Calculated properties

amorphous InGaZnO4, In atom (with a share of the trapped electrons; neighbours O at 2.15, 2.20, 2.35 and 2.37 Å; nearest metal Zn at 2.88 Å; 1.84 Å from the defect) at an O vacancy (charge 0; the missing O was bonded to 2 In and 1 Zn; nearest metals Zn at 1.7 Å, In at 1.8 Å, In at 2.2 Å, Zn at 2.7 Å and Zn at 3.1 Å)
functional: HSE06 ΔSCF on r²SCAN geometries
remark: not checked against measurements; a learned potential made the glass
In 3d core-level shift (CLS) from the mean In binding energy in the pristine film: -0.29 eV

amorphous In2O3, In atom (with a share of the trapped electrons; neighbours O at 2.16, 2.17, 2.26 and 2.28 Å; nearest metal In at 2.93 Å; 3.53 Å from the defect) at interstitial H (charge -1; as a hydroxyl; nearest metals In at 2.6 Å, In at 2.7 Å, In at 3.0 Å, In at 3.2 Å and In at 3.2 Å)
functional: LAK ΔSCF on r²SCAN geometries
remark: not checked against measurements; a learned potential made the glass; it may ionize in a larger cell; metals trap two of the electrons, and in HSE06 such forms are almost never as stable as charge +1; includes a lasting rearrangement of the glass; without the cell's charged background, about 0.2 eV higher per unit of positive charge
In 3d core-level shift (CLS) from the mean In binding energy in the pristine film: -0.26 eV

a-InGaZnO (In:Ga:Zn = 2:1:1), In atom (with a share of the trapped electrons; neighbours O at 2.12, 2.25, 2.26 and 2.30 Å; nearest metal Zn at 2.90 Å; 2.6 Å from the defect) at interstitial H (charge -1; as a hydroxyl; nearest metals In at 2.6 Å, Zn at 2.6 Å, In at 2.6 Å, In at 2.6 Å and Zn at 2.7 Å)
functional: LAK ΔSCF on r²SCAN geometries
remark: not checked against measurements; a learned potential made the glass; it may ionize in a larger cell; metals trap two of the electrons, and in HSE06 such forms are almost never as stable as charge +1; without the cell's charged background, about 0.2 eV higher per unit of positive charge
In 3d core-level shift (CLS) from the mean In binding energy in the pristine film: -0.80 eV

a-InGaZnO (In:Ga:Zn = 4:2:3), In atom (neighbours O at 2.10, 2.21, 2.25 and 2.32 Å; H at 1.75 Å; nearest metal Ga at 3.06 Å; 1.75 Å from the defect) at interstitial H (charge -1; as H on metal; nearest metals In at 1.7 Å, In at 2.1 Å, Zn at 2.9 Å, Ga at 3.0 Å and In at 3.1 Å)
functional: r²SCAN ΔSCF
remark: not checked against measurements; a learned potential made the glass; usually not the lowest form at this charge; without the cell's charged background, about 0.2 eV higher per unit of positive charge
In 3d core-level shift (CLS) from the mean In binding energy in the pristine film: -0.06 eV

a-InGaZnO (In:Ga:Zn = 5:1:6), metal with a share of the trapped electrons at an O vacancy holding one H (charge -1; with two electrons trapped on metals)
functional: HSE06 ΔSCF on r²SCAN geometries
remark: not checked against measurements; a learned potential made the glass; without the cell's charged background, about 0.2 eV higher per unit of positive charge; most sites may ionize in a larger cell; some sites aren't minima in HSE06; some sites include a lasting rearrangement of the glass; most sites are probably less stable than at charge +1
In 3d binding energy minus its mean value in the defect-free film (averaged over 14 In sites): -0.40 eV
minimum In 3d core-level binding-energy shift over 14 In sites (relative to the In mean in the defect-free film): -0.81 eV
In 3d core-level shift (CLS) from the mean In 3d BE of the defect-free film, maximum across the 14 sites that are In: -0.05 eV
ΔEB(In 3d) relative to the In average in the defect-free film (mean of the 4 sites coordinated to 3 O): -0.31 eV
In 3d XPS binding energy shift from the indium average of the defect-free film, mean of the 4 sites coordinated to 3 O and 1 H: -0.40 eV
ΔEB(In 3d) relative to the In average in the defect-free film (mean of the 5 sites coordinated to 4 O): -0.44 eV